Simulation summary

low-density a-InGaZnO₄ (ρ = 4.75 g/cm³), O atom (bonded to 2 In and 2 Zn; 2.73 Å from the defect) at an O vacancy (charge +2; the missing O was bonded to 1 In, 1 Ga and 1 Zn; nearest metals Zn at 1.7 Å, In at 2.3 Å, Ga at 2.3 Å, Ga at 3.3 Å and Zn at 3.5 Å) | r²SCAN (remark: such values missed their lab check; a learned potential made the glass) | ¹⁷O quadrupolar coupling constant C_Q 2.73 MHz | electric field gradient asymmetry parameter 0.30
amorphous In-Ga-Zn oxide (In:Ga:Zn = 2:1:2), O atom (bonded to 2 In and 1 Ga; to 2 In and 2 Ga without the defect; 2.58 Å from the defect) at an O vacancy holding one H (charge -1; as H on metal; the missing O was bonded to 1 In, 1 Ga and 2 Zn; nearest metals Ga at 1.5 Å, In at 1.9 Å, Zn at 2.2 Å, In at 3.0 Å and In at 3.6 Å) | r²SCAN (remark: such values missed their lab check; a learned potential made the glass; metals trap two of the electrons, and in HSE06 such forms are almost never as stable as charge +1) | ¹⁷O quadrupolar coupling constant C_Q 4.39 MHz | electric field gradient asymmetry parameter 0.06
amorphous multicomponent oxide with In, Ga and Zn cations in a mole ratio of 1:1:2, O atom (bonded to 1 In, 1 Ga and 1 Zn; 3.89 Å from the defect) at an O vacancy (charge +2; the missing O was bonded to 2 Ga and 1 Zn; nearest metals Ga at 2.1 Å, Zn at 2.4 Å, Zn at 3.1 Å, Ga at 3.2 Å and Zn at 3.5 Å) | HSE06 on r²SCAN geometries (remark: such values missed their lab check; a learned potential made the glass) | ¹⁷O quadrupolar coupling constant C_Q 4.03 MHz
amorphous multicomponent oxide with In, Ga and Zn cations in a mole ratio of 2:3:1, O atom (bonded to 1 In and 2 Ga; 2.84 Å from the defect) at an O vacancy (charge 0; the missing O was bonded to 1 In, 1 Ga and 1 Zn; nearest metals Ga at 1.4 Å, Zn at 2.0 Å, In at 2.0 Å, In at 3.3 Å and Zn at 3.4 Å) | HSE06 on r²SCAN geometries (remark: such values missed their lab check; a learned potential made the glass) | ¹⁷O quadrupolar coupling constant C_Q 6.68 MHz
amorphous multicomponent oxide with In, Ga and Zn cations in a mole ratio of 5:1:6, O atom (bonded to 2 In, 1 Ga and 1 Zn; 3.97 Å from the defect) at interstitial H (charge +1; as a hydroxyl; nearest metals Zn at 2.4 Å, Zn at 2.6 Å, In at 2.7 Å, In at 2.9 Å and Zn at 3.0 Å) | LAK on r²SCAN geometries (remark: such values missed their lab check; a learned potential made the glass) | ¹⁷O quadrupolar coupling constant C_Q -2.06 MHz
amorphous In-Ga-Zn oxide (In:Ga:Zn = 2:2:1), O atom (bonded to 4 In at 2.12 to 2.26 Å), defect-free, quenched sample 2 | r²SCAN with semicore states (remark: such values missed their lab check; a learned potential made the glass) | ¹⁷O quadrupolar coupling constant C_Q -2.99 MHz
amorphous indium zinc oxide with an atomic In:Zn ratio of 1:1, O atom (bonded to 1 In and 2 Zn; 2.89 Å from the defect) at an O vacancy holding two H (charge +2; as one H on metal and a hydroxyl; the missing O was bonded to 4 In; nearest metals In at 2.0 Å, In at 2.1 Å, In at 2.4 Å, In at 2.6 Å and In at 3.5 Å) | LAK on r²SCAN geometries (remark: such values missed their lab check; a learned potential made the glass) | ¹⁷O quadrupolar coupling constant C_Q 3.68 MHz
amorphous Ga-Zn oxide (Ga:Zn = 2:1), O atom (bonded to 2 Ga and 1 Zn; 2.91 Å from the defect) (the lower in coupling of 2 such) at an O vacancy (charge 0; the missing O was bonded to 3 Ga; nearest metals Ga at 1.6 Å, Ga at 1.7 Å, Ga at 2.4 Å, Ga at 2.8 Å and Zn at 3.1 Å) | HSE06 on r²SCAN geometries (remark: such values missed their lab check; a learned potential made the glass; includes a lasting rearrangement of the glass) | ¹⁷O quadrupolar coupling constant C_Q 5.04 MHz
amorphous gallium zinc oxide with an atomic Ga:Zn ratio of 1:1, O atom (bonded to 3 Ga; to 4 Ga without the defect; 3.29 Å from the defect) at an O vacancy (charge +2; the missing O was bonded to 1 Ga and 2 Zn; nearest metals Ga at 1.8 Å, Zn at 2.1 Å, Zn at 2.2 Å, Ga at 3.2 Å and Zn at 3.5 Å) | r²SCAN (remark: such values missed their lab check; a learned potential made the glass) | ¹⁷O quadrupolar coupling constant C_Q 4.55 MHz | electric field gradient asymmetry parameter 0.13
amorphous In-Zn oxide (In:Zn = 1:3), O atom (bonded to 1 In and 3 Zn; 3.20 Å from the defect) at an O vacancy holding two H (charge 0; as two H on metals; the missing O was bonded to 3 In and 1 Zn; nearest metals In at 2.1 Å, Zn at 2.1 Å, In at 2.2 Å, In at 2.6 Å and Zn at 2.9 Å) | r²SCAN (remark: such values missed their lab check; a learned potential made the glass) | ¹⁷O quadrupolar coupling constant C_Q 2.20 MHz | electric field gradient asymmetry parameter 0.42
amorphous multicomponent oxide with In, Ga and Zn cations in a mole ratio of 1:3:6, O atom (bonded to 1 In, 1 Ga and 1 Zn at 1.86 to 2.15 Å), undefected host, quenched structure no. 1 | r²SCAN (remark: such values missed their lab check; a learned potential made the glass) | ¹⁷O quadrupolar coupling constant C_Q 4.05 MHz | electric field gradient asymmetry parameter 0.78
amorphous indium gallium oxide with an atomic In:Ga ratio of 3:1, O atom (bonded to 4 In; 3.00 Å from the defect) at an O vacancy holding one H (charge +1; as H on metal; the missing O was bonded to 3 In and 1 Ga; nearest metals In at 2.1 Å, In at 2.4 Å, In at 2.5 Å, Ga at 3.2 Å and Ga at 3.4 Å) | HSE06 on r²SCAN geometries (remark: such values missed their lab check; a learned potential made the glass; includes a lasting rearrangement of the glass) | ¹⁷O quadrupolar coupling constant C_Q -2.99 MHz
amorphous multicomponent oxide with In, Ga and Zn cations in a mole ratio of 1:3:2, O atom (bonded to 3 Zn; to 1 Ga and 3 Zn without the defect; 3.46 Å from the defect) at an O vacancy (charge +2; the missing O was bonded to 1 In, 1 Ga and 1 Zn; nearest metals Zn at 2.4 Å, In at 2.9 Å, Ga at 3.2 Å, Ga at 3.3 Å and Ga at 3.4 Å) | LAK on r²SCAN geometries (remark: such values missed their lab check; a learned potential made the glass; the sign means little, as η is near 1) | ¹⁷O quadrupolar coupling constant C_Q 2.76 MHz
amorphous multicomponent oxide with In, Ga and Zn cations in a mole ratio of 10:1:1, O atom (bonded to 3 In; to 4 In without the defect; 1.88 Å from the defect) at interstitial H (charge -1; as a hydroxyl; nearest metals In at 2.4 Å, In at 2.5 Å, In at 2.6 Å, In at 2.9 Å and In at 3.1 Å) | LAK on r²SCAN geometries (remark: such values missed their lab check; a learned potential made the glass; it may ionize in a larger cell; metals trap two of the electrons, and in HSE06 such forms are almost never as stable as charge +1) | ¹⁷O quadrupolar coupling constant C_Q 1.70 MHz
amorphous multicomponent oxide with In, Ga and Zn cations in a mole ratio of 1:4:1, O atom (bonded to 3 Ga; 3.47 Å from the defect) at an O vacancy holding one H (charge +1; as H on metal; the missing O was bonded to 1 In and 2 Ga; nearest metals Ga at 1.9 Å, In at 2.5 Å, Ga at 2.9 Å, Ga at 2.9 Å and Ga at 3.3 Å) | LAK on r²SCAN geometries (remark: such values missed their lab check; a learned potential made the glass) | ¹⁷O quadrupolar coupling constant C_Q 4.64 MHz
amorphous In2O3, O atom (bonded to 4 In at 2.18 to 2.35 Å), defect-free, quenched sample 2 | HSE06 on r²SCAN geometries (remark: such values missed their lab check; a learned potential made the glass; the sign means little, as η is near 1) | ¹⁷O quadrupolar coupling constant C_Q 2.91 MHz
amorphous multicomponent oxide with In, Ga and Zn cations in a mole ratio of 1:2:1, O atom (bonded to 1 In, 1 Ga and 2 Zn; 3.21 Å from the defect) at interstitial H (charge -1; as a hydroxyl; nearest metals Ga at 2.4 Å, In at 2.5 Å, Ga at 2.8 Å, Ga at 2.9 Å and In at 3.0 Å) | r²SCAN (remark: such values missed their lab check; a learned potential made the glass; it may ionize in a larger cell; metals trap two of the electrons, and in HSE06 such forms are almost never as stable as charge +1; includes a lasting rearrangement of the glass) | ¹⁷O quadrupolar coupling constant C_Q 2.32 MHz | electric field gradient asymmetry parameter 0.26
Ga₂O₃ in the amorphous state, O atom (bonded to 3 Ga; to 4 Ga without the defect; 2.13 Å from the defect) at an O vacancy holding one H (charge +1; as H on metal; the missing O was bonded to 3 Ga; nearest metals Ga at 1.9 Å, Ga at 2.2 Å, Ga at 2.3 Å, Ga at 3.3 Å and Ga at 3.7 Å) | LAK on r²SCAN geometries (remark: such values missed their lab check; a learned potential made the glass) | ¹⁷O quadrupolar coupling constant C_Q 5.46 MHz
amorphous multicomponent oxide with In, Ga and Zn cations in a mole ratio of 4:1:1, O atom (bonded to 2 In and 1 Ga; 3.63 Å from the defect) at an O vacancy holding two H (charge 0; as two H on metals; the missing O was bonded to 4 In; nearest metals In at 2.2 Å, In at 2.2 Å, In at 2.2 Å, In at 2.3 Å and In at 3.7 Å) | r²SCAN (remark: such values missed their lab check; a learned potential made the glass; includes a lasting rearrangement of the glass) | ¹⁷O quadrupolar coupling constant C_Q 5.20 MHz | electric field gradient asymmetry parameter 0.22
amorphous In-Ga-Zn oxide (In:Ga:Zn = 1:1:4), O atom (bonded to 1 In, 1 Ga and 1 Zn; 3.21 Å from the defect) at an O vacancy (charge 0; the missing O was bonded to 2 Ga and 1 Zn; nearest metals Ga at 1.4 Å, Ga at 1.6 Å, Zn at 1.7 Å, Ga at 3.1 Å and Ga at 3.5 Å) | r²SCAN (remark: such values missed their lab check; a learned potential made the glass) | ¹⁷O quadrupolar coupling constant C_Q 5.19 MHz | electric field gradient asymmetry parameter 0.05
amorphous multicomponent oxide with In, Ga and Zn cations in a mole ratio of 3:1:1, O atom (bonded to 2 Ga and 1 Zn; 3.70 Å from the defect) at interstitial H (charge -1; as a hydroxyl; nearest metals Ga at 2.5 Å, In at 2.7 Å, In at 3.0 Å, In at 3.0 Å and In at 3.3 Å) | LAK on r²SCAN geometries (remark: such values missed their lab check; a learned potential made the glass; it may ionize in a larger cell; metals trap two of the electrons, and in HSE06 such forms are almost never as stable as charge +1; includes a lasting rearrangement of the glass) | ¹⁷O quadrupolar coupling constant C_Q 4.57 MHz
amorphous In-Ga-Zn oxide (In:Ga:Zn = 2:1:1), O atom (of a hydroxyl; neighbours In at 2.07 Å (which has 5 O), Zn at 2.15 Å (4 O); H at 0.976 Å; 0.98 Å from the defect) at an O vacancy holding two H (charge +2; as one H on metal and a hydroxyl; the missing O was bonded to 2 In and 2 Zn; nearest metals Zn at 1.9 Å, In at 2.2 Å, In at 2.2 Å, Zn at 2.6 Å and Zn at 3.5 Å) | LAK on r²SCAN geometries (remark: such values missed their lab check; a learned potential made the glass) | ¹⁷O quadrupolar coupling constant C_Q -5.89 MHz | electric field gradient asymmetry parameter 0.73
amorphous In-Ga-Zn oxide (In:Ga:Zn = 3:2:1), O atom (bonded to 2 Ga and 1 Zn; 3.27 Å from the defect) at an O vacancy (charge 0; the missing O was bonded to 2 In, 1 Ga and 1 Zn; nearest metals Zn at 1.7 Å, Ga at 1.7 Å, In at 2.6 Å, In at 3.0 Å and In at 3.7 Å) | LAK on r²SCAN geometries (remark: such values missed their lab check; a learned potential made the glass) | ¹⁷O quadrupolar coupling constant C_Q 4.19 MHz
amorphous multicomponent oxide with In, Ga and Zn cations in a mole ratio of 3:1:2, O atom (bonded to 1 In, 1 Ga and 1 Zn; 2.74 Å from the defect) at an O vacancy holding two H (charge +2; as one H on metal and a hydroxyl; the missing O was bonded to 2 In and 1 Ga; nearest metals Ga at 1.8 Å, In at 2.2 Å, In at 2.4 Å, Ga at 3.4 Å and Zn at 3.5 Å) | r²SCAN (remark: such values missed their lab check; a learned potential made the glass) | ¹⁷O quadrupolar coupling constant C_Q 5.08 MHz | electric field gradient asymmetry parameter 0.18
amorphous In-Zn oxide (In:Zn = 1:5), O atom (bonded to 1 In and 3 Zn; 2.34 Å from the defect) at interstitial H (charge -1; as a hydroxyl; nearest metals Zn at 2.4 Å, Zn at 2.5 Å, Zn at 2.5 Å, Zn at 2.5 Å and Zn at 2.6 Å) | LAK on r²SCAN geometries (remark: such values missed their lab check; a learned potential made the glass; it may ionize in a larger cell; metals trap two of the electrons, and in HSE06 such forms are almost never as stable as charge +1) | ¹⁷O quadrupolar coupling constant C_Q 2.09 MHz
amorphous gallium zinc oxide with an atomic Ga:Zn ratio of 1:2, O atom (bonded to 1 Ga and 3 Zn; 2.91 Å from the defect) at an O vacancy (charge 0; the missing O was bonded to 2 Ga and 1 Zn; nearest metals Ga at 1.6 Å, Ga at 1.6 Å, Zn at 2.9 Å, Zn at 3.4 Å and Zn at 3.4 Å) | r²SCAN (remark: such values missed their lab check; a learned potential made the glass; includes a lasting rearrangement of the glass) | ¹⁷O quadrupolar coupling constant C_Q -2.19 MHz | electric field gradient asymmetry parameter 0.53
amorphous indium zinc oxide with an atomic In:Zn ratio of 1:2, O atom (bonded to 2 In and 2 Zn; 2.46 Å from the defect) at interstitial H (charge -1; as H on metal; nearest metals Zn at 1.6 Å, In at 2.0 Å, Zn at 2.3 Å, Zn at 2.8 Å and In at 3.3 Å) | HSE06 on r²SCAN geometries (remark: such values missed their lab check; a learned potential made the glass; usually not the lowest form at this charge) | ¹⁷O quadrupolar coupling constant C_Q 1.99 MHz